hybrid DFT (HSE06) predicts that the cadmium mercury telluride Cd3HgTe4 [P-43m] (remark: doubtful: it includes the strain energy of another functional's geometry) has a mixing energy relative to CdTe and HgTe in the F-43m structure of 3.001 meV atom⁻¹.